First-principles data

PBEsol on r2SCAN+rVV10 geometries gives a shorted capacitor of polar (Pca21) Hf0.5Zr0.5O2 (001) on Ti-ended TiN(111) and under Au(111) (8 cation planes thick, ordered alloy, rock-salt TiN and fcc Au strained to fit the film, abrupt single-domain model, polarization counted from cubic fluorite, polarized toward the top interface) (remark: not checked against measurements; an electrode reconstructed) an internal electric field along the film normal (positive along the polarization) of 11.9 MV/cm.
HSE06-D3(BJ)//r2SCAN+rVV10 gives the reaction Zr-O-H* + Ti(OMe)4 → Zr-O-Ti(OMe)3* + MeOH (next cycle's ligand exchange; following O-H* + ZrCl4 → O-ZrCl3* + HCl and then O-ZrCl3* + H2O → O-ZrCl2(OH)* + HCl and then O-ZrCl2(OH)* + H2O → O-ZrCl(OH)2* + HCl and then O-ZrCl(OH)2* + H2O → O-Zr(OH)3* + HCl; the grafted Zr is bonded to one O and one OH of the surface) on SiO2(101) (α-cristobalite, 4.9 single silanols/nm²) (1.63 nm² cell) a calculated initial band gap Eg of the thin slab with its surface states of 7.47 eV, a vacuum-aligned highest occupied eigenvalue of the initial slab of -8.60 eV, an E_LUMO of the slab vs. vacuum (before the step) of -1.13 eV, a calculated thin-slab band gap with surface states for the activated complex of 5.63 eV, a calculated thin-slab band gap including surface states after the reaction and removal of any gaseous product of 5.93 eV and a vacuum-aligned highest occupied eigenvalue of the slab in the final state without any gas-phase product of -7.76 eV.
r2SCAN meta-GGA gives an O atom (neighbours Ga at 1.89 Å (which has 5 O), Ga at 1.93 Å (5 O), Zn at 1.95 Å (4 O), Zn at 2.38 Å (4 O); 3.98 Å from the defect) at an O vacancy holding two H (charge 0; as two H on metals; the missing O was bonded to 2 Ga and 1 Zn; nearest metals Zn at 1.7 Å, Ga at 2.3 Å, Ga at 2.3 Å, Zn at 3.4 Å and Ga at 3.4 Å) in amorphous Ga-Zn-O with Ga:Zn = 1:2 (remark: such values missed their lab check; a learned potential made the glass) an oxygen-17 quadrupolar coupling C_Q of 3.75 MHz and an asymmetry parameter η of the electric field gradient tensor of 0.45.
r2SCAN meta-GGA gives a B-on-Be substitution in bromellite (beryllia) (net spin 1 μB at charge -2 and 0 μB at charge -3, in a metastable form at charge -2) (remark: one charge is never the lowest (negative U)) a configuration coordinate displacement ΔQ for the -2/-3 transition of 4.19 amu^½ Å and a largest atomic displacement between the -2 and -3 charge states of 0.73 angstrom.
PBEsol on rescaled r2SCAN geometries predicts that N_i diffusion in tetragonal tungsten disilicide in I4/mmm, tetragonal (remark: not checked against measurements) has an Em in the (001) plane (w/o ZPE) of 0.93 eV and a diffusion barrier in the (001) plane with r2SCAN zero-point correction of 0.90 eV.
LAK on r2SCAN geometries gives an In atom (neighbours O at 2.07, 2.07, 2.11, 2.16 and 2.23 Å; nearest metal In at 3.21 Å; 4.39 Å from the defect) at an O vacancy with one H 2.4 Å away (charge 0; as H on metal; the missing O was bonded to 3 In and 1 Ga; the metals nearest to the vacant site are Ga at 1.6 Å, In at 2.3 Å, In at 2.5 Å, In at 3.6 Å and Ga at 3.8 Å) in In-Ga-Zn oxide (amorphous, 3:1:1 metal atomic ratio) (remark: not checked against measurements; a learned potential made the glass; it may ionize in a larger cell; the isotropic part lacks core polarization; this form is never the stable one in HSE06) an isotropic ¹¹⁵In HFCC of 117 MHz, a ¹¹⁵In A-tensor principal value (smallest by absolute value) of 115 MHz, a principal ¹¹⁵In hyperfine coupling constant of intermediate magnitude of 116 MHz and a largest-magnitude principal value of the ¹¹⁵In hyperfine tensor of 121 MHz.
ωB97M-V//r2SCAN+rVV10 gives the ligand transfer F* + Ga(NMe2)3 → NMe2* + GaF(NMe2)2, which hands NMe2 to a top Al atom (originally bonded to 3 O and 3 F) on surface-fluorinated α-Al2O3(0001), 15.3 F nm⁻² (1.37 nm² cell) (remark: r2SCAN+rVV10 missed its lab check on barriers; a surface atom is also pulled from its site; no saddle was found; the product has a lower form) an energy barrier from the adsorbed state of 3.40 eV and an effective barrier including desorption, defined as the largest rise from any state to a later state of 3.40 eV.
r2SCAN+rVV10 gives the reaction Cu(acac)2 → Cu(acac)* + acac* (dissociative adsorption) on clean iridium (111) surface (1.02 nm² cell) (remark: a bond of the adsorbed molecule has already changed) a zero-point vibrational contribution to ΔE_ads in the pre-reaction state of -0.03 eV.
r2SCAN+rVV10 gives adsorbed NH2 on clean GaSb(110) (coverage 0.63 per nm², intact) a q_ads (Bader, net) of -0.53 e, a ΔE_vac on adsorption of -0.10 eV and an adsorbate spin magnetic moment from Hirshfeld partitioning (absolute value) of 0.04 Bohr magnetons.
r2SCAN meta-GGA gives cleavage on the (010) plane of IrSi in Pnma (MnP-type structure, axes b < a < c, cut between atomic planes 1.63 Å apart, with Ir and Si outermost on both sides) (remark: r2SCAN probably overstates the clean faces' magnetism) an unrelaxed separation energy at an opening displacement of 1.05 Å of 2.458 J/m2, an unrelaxed separation energy at an opening displacement of 1.4 Å of 3.266 J/m2, an unrelaxed separation energy at an opening displacement of 1.9 Å of 4.003 J/m2, an unrelaxed separation energy at an opening displacement of 2.6 Å of 4.491 J/m2, an unrelaxed separation energy at an opening displacement of 3.6 Å of 4.633 J/m2 and an ideal work of separation (rigid, fully separated) of 4.674 J/m2.
PBEsol ΔSCF on r2SCAN geometries gives a defect pair of a F-on-O substitution and a Si-on-Ge substitution in rutile germania in P4_2/mnm, tetragonal (charge +1, atom: F with 2 Ge at 2.01 Å, 1 Si at 2.10 Å and 5 O at 2.42 to 2.58 Å, part of the defect) (remark: such values missed their lab check, which had only other elements) a F 1s XPS chemical shift vs. F on the O site (q = +1) of -0.14 eV.
HSE06 on r2SCAN+rVV10 geometries gives an isolated slab with 8 metal-atom layers built from bulk P42/nmc ZrO2 in the (112) orientation (indexed on a 3.6 × 3.6 × 5.2 Å cell, bare) (remark: this method missed its lab check; it may have no barrier to the lower form; only metastable; the k-mesh can miss a band edge) an ionization energy from the bulk VBM averaged over both surfaces of 7.79 eV.
LAK on r2SCAN geometries gives an In atom (bonded to 6 O; 3.72 Å from the defect) at interstitial H (charge -1; as H on metal; nearest metals In at 1.8 Å, In at 3.0 Å, Ga at 3.1 Å, Ga at 3.2 Å and Ga at 3.2 Å) in amorphous In-Ga-Zn oxide (In:Ga:Zn = 1:4:1) (remark: such values missed their lab check, which had only other elements; a learned potential made the glass; usually not the lowest form at this charge; includes a lasting rearrangement of the glass) a ¹¹⁵In NMR quadrupolar coupling parameter C_Q of -134 MHz.
HSE06 hybrid DFT gives a defect pair of a Ba-on-Hf substitution and a Nb-on-Hf substitution in m-hafnia (charge 0, spin 1/2, about C1 symmetry, nucleus: O with 2 Hf at 2.00 to 2.06 Å, 1 O at 2.04 Å and 1 Ba at 2.45 Å, 2.04 Å from the atom with the most spin) (remark: this charge is never the stable one) a ¹⁷O A-tensor eigenvalue of smallest magnitude of 4.92 MHz, a ¹⁷O principal hyperfine coupling constant (middle by magnitude) of 6.56 MHz, a ¹⁷O A-tensor eigenvalue of largest magnitude of -211 MHz and an A_iso^core(¹⁷O) of 61.9 MHz.
r2SCAN+rVV10 predicts that polar o-ZrO2 co-doped with cation-site La (6.25%) and anion-site H (3.12%) (stress-free, one quasi-random Zr30La2O62H2 cell, uniform polarization reversal with oxygen crossing the cation planes, through Pbcm) (remark: this method missed its lab check; real films switch at far lower fields) has an intrinsic coercive field from max. dE/dP along the path, forward switching of 13.4 MV/cm and a homogeneous-switching coercive field from the path's steepest slope, backward of 13.4 MV/cm.
rev-vdW-DF2 predicts that the surface reaction HfBr3(a) → HfBr2(a) + Br(a) on the Si termination of HfSi(210) (unit cell axes b < c < a) (remark: this method missed its lab check; the saddle has no imaginary mode on a rigid slab) has an activation energy (Ea) relative to the adsorbed reactant state of 0.60 eV.